Simulation summary

Crystal  Symmetry  System  Functional  Remark  Result
CdO  #44  neutral Cd vacancy, -1% biaxial strain in the (110) plane, 32-atom supercell  DFT-PBE  -  net spin magnetic moment per cell 1.951 μB; highest spin magnetic moment among all atomic sites 0.298 μB
CsCdBr<sub>3</sub>  #194  Cd-site In, 1/6 substitution  PBEsol+D3  -  net spin magnetic moment per cell 1 μB; highest spin magnetic moment among all atomic sites 0.368 μB
C  -  substitutional P atom in a sheet, x_P = 3.12%  DFT-PBEsol  -  net spin magnetic moment per cell 1 μB; highest spin magnetic moment among all atomic sites 0.052 μB
Ga4Se3S  P3m1  I substituting for Se (site 2 of 3), 1 in 12  PBE+D3  doubtful  net spin magnetic moment per cell 0.111 μB; highest spin magnetic moment among all atomic sites 0.018 μB
Ga-jadeite (NaGaSi<sub>2</sub>O<sub>6</sub>)  -  Ga-site Zn, 1/4 substitution  DFT-PBEsol  -  net spin magnetic moment per cell 1 μB; highest spin magnetic moment among all atomic sites 0.137 μB
Al<sub>2</sub>TaNbN<sub>4</sub>O<sub>2</sub>  #1  N-site C (site 2 of 4), x_C = 25%  DFT-PBEsol  -  net spin magnetic moment per cell 1 μB; highest spin magnetic moment among all atomic sites 0.737 μB
Al<sub>7</sub>P<sub>4</sub>As<sub>3</sub>  #160  neutral As vacancy (site 3 of 3), 42-atom simulation cell  PBE+D3(BJ)  doubtful  net spin magnetic moment per cell 0.108 μB; highest spin magnetic moment among all atomic sites 0.021 μB
ScInN<sub>2</sub>  #156  In-site Ti (site 1 of 3), 1/9 substitution  DFT-PBEsol  doubtful  net spin magnetic moment per cell 0.113 μB; highest spin magnetic moment among all atomic sites 0.040 μB
YSc<sub>2</sub>InN<sub>4</sub>  #99  Sc-site Hf (site 1 of 2), 1/8 substitution  RPBE  doubtful  net spin magnetic moment per cell 0.330 μB; highest spin magnetic moment among all atomic sites 0.044 μB
Ba<sub>3</sub>SrTa<sub>2</sub>O<sub>9</sub>  #164  neutral Ta vacancy, 30-atom simulation cell  DFT (LDA)  -  net spin magnetic moment per cell 5 μB
SnO<sub>2</sub>  -  O-site P in a sheet, x_P = 12.5%  DFT-PBEsol  -  net spin magnetic moment per cell 1 μB; highest spin magnetic moment among all atomic sites 0.294 μB
ZnSn3O4  I4mm  Ga substituting for Zn, 1 in 4  LDA+U  -  net spin magnetic moment per cell 0.927 μB; highest spin magnetic moment among all atomic sites 0.221 μB